DFT results

[rev-vdW-DF2] hydroxylated α-cristobalite SiO₂(101) (single silanols, 4.9 OH/nm²), band of the Si-O stretch of O bonded to Ru and Si (one mode per cell) at the reacting site after the step O-H* + RuCpEt(CO)2 → O-Ru(C5H5)(CO)2* + C2H6, computational cell 1.6 nm² in area (remark: such values missed their lab check in r2SCAN+rVV10; the product may have lower forms): harmonic wavenumber = 964 cm-1
[HSE06 hybrid DFT] beta-gallia, zinc at the gallium position neighboring nitrogen at the oxygen position, charge +2, spin 1, on the Ga site with 4 O at a mean 1.84 Å and the O site with 3 Ga at a mean 1.91 Å, about C1 symmetry, nucleus: Ga with 5 O at 1.89 to 2.05 Å, 3.05 Å from the atom with the most spin (remark: the ground state is unsure): quadrupole coupling eQVzz/h of ⁶⁹Ga = 28.1 MHz, field-gradient asymmetry η = 0.79, net spin on the atom (in its Voronoi cell) = 0.008 electrons, net s spin on the atom (in its PAW sphere) = 0.001 electrons, net p spin on the atom (in its PAW sphere) = 0.003 electrons, net d spin on the atom (in its PAW sphere) = 0.002 electrons
[ωB97M-V/C-PCM//B3LYP-D4] the aqueous cleavage of the Cd-Te bond of Cd(OH)(H2O)2-TeH (a cluster model of CdTe) by HCl, 3 further explicit waters, etchant at 1 mol/L, its parts already together, a path on which the metal first binds the new group (remark: this method missed its lab check; the change with temperature is unreliable; the metal has fewer neighbors than in many solids, so may react far more easily than its film; the metal may hold too few waters; ωB97M-V's barriers on metals are below measured ones): log10 of the Eyring rate per bond in s⁻¹ (80 °C, 1 mol/L of preassociated etchant) = 3.7
[DD-PBE0 + transition-state theory with r2SCAN prefactors] interstitial H in amorphous In-Ga-Zn oxide (In:Ga:Zn = 1:2:1), mean over samples (remark: a learned potential made the glass; the activation energy is too high, to judge by measurements): log10 of the defect's diffusivity in cm²/s (charge +1, at 100 °C) = -17.9, log10 of the defect's diffusivity in cm²/s (charge +1, at 200 °C) = -14.5, log10 of the defect's diffusivity in cm²/s (charge +1, at 300 °C) = -12.2, log10 of the defect's diffusivity in cm²/s (charge +1, at 400 °C) = -10.7
[r2SCAN ΔSCF] zinc blende gallium(III) phosphide (#216), tellurium at the phosphorus position, charge +1, atom: Ga with 3 P at 2.33 Å and 1 Te at 2.64 Å, 2.6 Å from the defect (remark: such values missed their lab check, which had only other elements; one k-point can split like atoms by about 0.3 eV): core-level Ga 2p binding-energy shift (relative to the perfect crystal) = 0.52 eV, initial-state part of the Ga 2p shift (relative to the perfect crystal) = 0.54 eV, final-state (screening) part of the Ga 2p shift (relative to the perfect crystal) = -0.02 eV
[TASK on r2SCAN geometries] Ti-doped 4H-SiC (P6₃mc, 1.3×10²¹ cm⁻³, 2.78% of C sites substituted), neutral dopant in a periodic supercell, quasi-cubic site with 4 Si neighbors, undoped r2SCAN lattice parameters, Cs site symmetry, without SOC (remark: not checked against measurements): theoretical mean energy of the second-lowest impurity band in the gap (above the valence band edge) = 1.40 eV, theoretical bottom of the second-lowest impurity band in the gap (above the valence band edge) = 1.28 eV, theoretical top of the second-lowest impurity band in the gap (above the valence band edge) = 1.51 eV, filling of the second-lowest impurity band in the gap = 100 %, share on Ti of the second-lowest impurity band in the gap = 47 %, share on Ti's neighbors of the second-lowest impurity band in the gap = 22 %
[r2SCAN+rVV10] a-CaMgSi₂O₆, one H2O molecule, at one cell's bottleneck, in a ring of 3 Mg, 2 Si and 5 O atoms, centred 1.52 Å from the nearest atom of the undisturbed glass, closest contact H to O 1.54 Å, at the transition state (remark: a learned potential made the glass; bonds of the glass change; for the intact gas, which may also react with the glass; one of the path's saddles is unconfirmed, so the barrier may be too low; a lower path may be missing): Bader charge of the molecule = -0.07 e, longest bond length in the molecule = 1.006 Å, largest displacement of an atom of the glass = 0.98 Å, strain energy of the glass = 0.91 eV
[rev-vdW-DF2] reaction SiH₃CH₃* → CH₃* + SiH₃* on Si-terminated NiSi₂(111) precovered with 5.2 CH₂CHCH₂ per nm², slab area 1.15 × 10⁻¹⁴ cm² per cell (remark: not checked against measurements; the surface itself rearranges; the layer has a lower arrangement that the search missed; the search may have missed a lower arrangement of the layer): reaction energy (each species adsorbed separately) = 0.14 eV
[HSE06 hybrid DFT] wurtzite indium(III) nitride (#186), hafnium at the indium position, in the q = +1 charge state: distance from Hf to N (the 4 nearest N) = 2.06 Å, stretching force constant between Hf and N (the 4 nearest N) = 11.7 eV/Å²
[ωB97M-V/C-PCM//B3LYP-D4] NH₃-promoted aqueous hydrolysis of the Si-Si bond of SiH(SiH₃)F-SiH₃ (Si cluster model), 3 additional explicit water molecules, 1 M etchant, associative mechanism (remark: this method missed its lab check): Gibbs energy of the reactant complex relative to the separated reactants (25 °C) = 22.4 kJ/mol, Gibbs energy of the first transition state relative to the separated reactants (Si-O forms and H transfer, 25 °C) = 27.1 kJ/mol, Gibbs energy of the intermediate relative to the separated reactants (adduct, 25 °C) = 20.0 kJ/mol, Gibbs energy of the second transition state relative to the separated reactants (Si-Si breaks and H transfer, 25 °C) = 50.9 kJ/mol, Gibbs energy of the product complex relative to the separated reactants (25 °C) = -82.8 kJ/mol
[RPBE//rev-vdW-DF2] atomic H adsorbed on Si-terminated tetragonal WSi2(112) precovered with 7.2 N per nm², 1.24 nm² cell (remark: the same calculation in rev-vdW-DF2 missed its lab check on clean surfaces; the surface itself rearranges): formation energy (against H2(g)) = -0.48 eV, change in adsorption energy from the clean surface (positive if weaker) = 0.04 eV
[RPBE] CoAl (cobalt aluminide) (#221), (110) biaxial tension, equal in-plane strains, zero out-of-plane normal stress (remark: not checked against measurements): ideal biaxial strength (first peak of the true stress) = 21.3 GPa, engineering biaxial strain at the peak stress = 12 %
[DFT (PBEsol)] W at the coincidence boundary between Rh (111) and hexagonal wurtzite AlN (0001̄) terminated by N, 1 solute per 0.75 nm², 4:3 surface unit cell match, twist angle 30°, AlN strain -0.1% and -0.1% (remark: not checked against measurements; an idealized interface, with no sites tried inside the AlN): segregation energy from a substitutional site in bulk Rh (negative if bound) (most stable site) = -0.28 eV
[r2SCAN ΔSCF on r2SCAN+rVV10 geometries] amorphous HfO₂ with a surface OH density of 6.7 nm⁻², F atom (bonded to C, and to Hf of the surface) of intact adsorbed CH3F, adsorbate coverage of 0.84 per nm² (remark: not checked against measurements; one small patch, and a learned potential made the glass): core-level F 1s binding-energy shift (relative to F bonded to C in gaseous CH3F) = -0.58 eV, initial-state part of the F 1s shift (relative to F bonded to C in gaseous CH3F) = 1.31 eV, final-state (screening) part of the F 1s shift (relative to F bonded to C in gaseous CH3F) = -1.89 eV
[DFT-LDA] Y,Cl-codoped polar orthorhombic ZrO₂ (Pca2₁) with Y on 6.25% of cation sites and Cl on 3.12% of anion sites, at zero stress, single quasirandom Zr₃₀Y₂O₆₂Cl₂ supercell without domain walls, tensor axes: 1 long axis, 3 along P (P = 0 in fluorite) (remark: not checked against measurements): piezoelectric constant d33 = -4.9 pm/V, piezoelectric constant d31 = -0.3 pm/V, piezoelectric constant d32 = -3.5 pm/V, piezoelectric constant d15 = -2.0 pm/V, piezoelectric constant d24 = 8.8 pm/V, piezoelectric constant d33,f of a clamped film (along c) = -6.22 pm/V
[HSE06 hybrid DFT] interstitial O near the interfaces of HfO₂ on an interfacial SiO₂ layer on Si(001), 0.9 Å into the amorphous HfO2 from interface 2, the first interface of SiO2 with HfO2, bonded to 1 Hf + 1 O + 1 Si at charge 0, bonded to 1 Hf + 2 Si at charge -2, Fermi level at the VBM of Si, against O2 molecules (remark: one site in one model; includes a wider rearrangement of the stack; the defect moves or rebonds away from this site; not converged with the cell's size; its depth differs with its charge; not checked against measurements): formation energy (charge -2) = -1.01 eV
[HSE06 hybrid DFT] 3C-SiC (F-43m), Rh on Si's site, 3C polytype, charge -1, spin 1, about Cs symmetry, nucleus: C with 3 Si at 1.84 to 1.87 Å and 1 Rh at 2.02 Å, 2.02 Å from the atom with the most spin, the higher in isotropic coupling's size of 2 such (remark: the ground state is unsure): isotropic ¹³C hyperfine coupling a = 3.23 MHz, axial ¹³C hyperfine coupling b (A∥ = a + 2b) = 4.90 MHz, net spin on the atom (in its Voronoi cell) = 0.127 electrons, net s spin on the atom (in its PAW sphere) = 0.003 electrons, net p spin on the atom (in its PAW sphere) = 0.052 electrons
[DD-PBE0] O-vacancy defect in an a-In-Sn-O film composition of In:Sn = 9:1 (atomic), average over sites (remark: a learned potential made the glass; not checked against measurements): lowest single-hop barrier (charge +2, the vacancy moves) = 0.59 eV
[harmonic transition-state theory on optB88-vdW//rev-vdW-DF2] reaction Ru(CO)4* → Ru(CO)3* + CO* on Ru/Si-terminated CsCl-type RuSi(110) precovered with 10.3 H per nm², slab area 0.97 × 10⁻¹⁴ cm² per cell (remark: the same calculation in rev-vdW-DF2 missed its lab check on clean surfaces' barriers; the layer rearranges into a higher form than its reference, and a lower one may exist; only an estimate, as no saddle converged; may be too fast, as any rise to the separated fragments isn't counted): log10 of the reaction probability per collision from the gas (300 °C, if the layer doesn't block it) = 0.0
[HSE06 hybrid DFT] O interstitial near the Al₂O₃/Al₀.₂₅Ga₀.₇₅N(0001) interface, 0.5 Å into the Al0.25Ga0.75N from interface 1, the Ga face, (0001), of Al0.25Ga0.75N against Al2O3, bonded to 1 Al + 3 Ga at charge +2, bonded to 1 Al + 2 Ga at charge -2 (remark: one site in one model; a metastable level; includes a wider rearrangement of the stack; its depth differs with its charge; this method missed its lab check; includes rebonding): vertical level above valence band of Al0.25Ga0.75N (charge -1 to 0) = 0.32 eV, relaxation energy after the vertical transition (charge -1 to 0) = 2.97 eV, mass-weighted displacement ΔQ between the charge states (0/-1) = 11.0 amu^½ Å
[r2SCAN meta-GGA] In-Ga-Zn oxide (amorphous, 1:3:2 metal atomic ratio), O atom (bonded to 1 In and 2 Ga; 2.79 Å from the defect) at interstitial H (charge -1; as a hydroxyl; nearest metals Ga at 2.4 Å, Zn at 2.5 Å, In at 2.6 Å, Zn at 2.8 Å and Zn at 2.8 Å) (remark: such values missed their lab check; a learned potential made the glass; metals trap two of the electrons, and in HSE06 such forms are almost never as stable as charge +1): quadrupole coupling C_Q of ¹⁷O = 5.17 MHz, field-gradient asymmetry η = 0.40
[DD-PBE0 on HSE06 geometries] 2H-aluminum nitride, carbon at the nitrogen position neighboring boron at the aluminum position, charge +2, spin 1/2, about Cs symmetry, nucleus: N with 1 B at 1.51 Å and 3 Al at 1.92 to 2.00 Å, 2.57 Å from the atom with the most spin, mean of 2 alike (remark: the sign means little, as η is near 1): quadrupole coupling eQVzz/h of ¹⁴N = -1.21 MHz
[RPBE//rev-vdW-DF2] CH₃OH* → CH₃* + OH* on Mo(321) precovered with 7.2 Cl atoms/nm², slab area 1.11 × 10⁻¹⁴ cm² per cell (remark: any barrier to entering the layer is left out): energy of the transition state relative to the gas-phase reactant = 0.80 eV
[r2SCAN ΔSCF on r2SCAN+rVV10 geometries] bare β-Si3N4(0001), C atom (bonded to 3 C and Ru) of intact adsorbed Ru(EtCp)2, coverage 0.67 per nm² (remark: not checked against measurements; the surface is metastable, as it has a lower form; partly dissociated, with a bond stretched by over 18%): initial-state part of the C 1s shift (relative to C bonded to 3 C and Ru in gaseous Ru(EtCp)2) = 2.24 eV
[DD-PBE0 on HSE06 geometries] rutile stannic oxide (#136), iridium at the tin position, charge +2, spin 1/2, about D2h symmetry, nucleus: Sn with 6 O at 2.05 to 2.12 Å, 3.22 Å from the atom with the most spin, mean of 2 alike: net spin on the atom (in its Voronoi cell) = -0.002 electrons
[r2SCAN on r2SCAN+rVV10 geometries] a-Y₂O₃, one N2 molecule, at one cell's bottleneck, in a ring of 4 Y and 4 O atoms, centred 1.91 Å from the nearest atom of the undisturbed glass, closest contact N to O 2.32 Å (remark: not checked against measurements; a learned potential made the glass): barrier to permeation (highest point of the easiest path through the glass, relative to the free gas) = 2.79 eV, barrier to diffusion (highest point of the easiest path through the glass, relative to the lowest site) = 2.37 eV
[r2SCAN meta-GGA] TaN (tantalum mononitride) (#187), chlorine interstitial defect, lowest-energy site, Cl kicks out N and occupies its site, Cl coordinated by 6 Ta and 4 N, host N displaced off-lattice (remark: rough, from a coarse k-mesh): relaxation volume = 20.0 Å³
[optB88-vdW//rev-vdW-DF2] reaction H2* + Cl* → HCl* + H* on Al-terminated Al3Ti(110) precovered with 11.4 Cl per nm², slab area 1.4 × 10⁻¹⁴ cm² per cell (remark: the same calculation in rev-vdW-DF2 missed its lab check on clean surfaces' barriers; the surface itself rearranges; the layer rearranges into a lower form than its reference; an adsorbed state may be short-lived; the layer has a lower arrangement that the search missed; the barrier may be far too high, as the path may not begin at the reactant's lowest pose; the layer rearranges into a higher form than its reference, and a lower one may exist; may include a further rebuilding of the surface; a lower path, on which other bonds change too, may exist; a lower path may have been missed): reverse activation barrier from the separately adsorbed products = 2.63 eV
[r2SCAN on HSE06 geometries] sinoite (disilicon dinitride oxide), phosphorus at the silicon position neighboring phosphorus at the silicon position, charge +1, spin 1/2, about C1 symmetry, nucleus: O with 1 P at 1.50 Å, 2.22 Å from the atom with the most spin (remark: this charge is never the stable one; in a test radical the isotropic part was over 25% off the all-electron value): isotropic ¹⁷O hyperfine coupling a = -242 MHz, axial ¹⁷O hyperfine coupling b (A∥ = a + 2b) = -24.7 MHz
[r2SCAN meta-GGA] amorphous InGaZnO₄ with a low mass density of 5.24 g cm⁻³, In atom (bonded to 4 O and 1 H; to 5 O without the defect; 1.84 Å from the defect) at an O vacancy holding two H (charge 0; as two H on metals; the missing O was bonded to 1 In, 1 Ga and 1 Zn; nearest metals Ga at 1.7 Å, Zn at 2.0 Å, In at 2.6 Å, Zn at 3.0 Å and In at 3.6 Å) (remark: not checked against measurements; a learned potential made the glass; includes a lasting rearrangement of the glass; with the core hole its sign may differ): initial-state In 1s binding-energy shift (relative to its element's mean in the defect-free film) = 0.10 eV, initial-state In 1s binding-energy shift (relative to the same atom without the defect) = 0.38 eV
[transition-state theory on HSE06-D3(BJ)//r2SCAN+rVV10] (2×1) Si(001) at zero adsorbate coverage, reaction B(CH3)3(g) → B(CH3)2* + CH3* (dissociative adsorption; the two halves go to the two atoms of one dimer) at whichever two nearby dimer atoms give the lowest path (bare Si and bare Si), simulation box cross-sectional area: 2.36 nm2 (remark: r2SCAN+rVV10 missed its lab check on barriers): log10 of the rate of crossing the barrier in s⁻¹ (from the gas at 1 Torr, per free site, 400 °C) = 3.3, log10 of the rate of crossing the barrier in s⁻¹ (from the gas at 1 Torr, per free site, 600 °C) = 2.6, log10 of the rate of crossing the barrier in s⁻¹ (from the gas at 1 Torr, per free site, 800 °C) = 2.2, log10 of the rate of crossing the barrier in s⁻¹ (from the gas at 1 Torr, per free site, 1000 °C) = 1.9, log10 of the rate constant of crossing the barrier in s⁻¹ (from the adsorbed state, 400 °C) = 10.7, log10 of the rate constant of crossing the barrier in s⁻¹ (from the adsorbed state, 600 °C) = 11.0
[DFT (PBEsol)] rock salt AlN with Sb on 4.17% of the cation sites, stress-free, one quasi-random Al46Sb2N48 cell (remark: the same calculation in r2SCAN+rVV10 missed its lab check): energy relative to the wurtzite phase = 293.2 meV per formula unit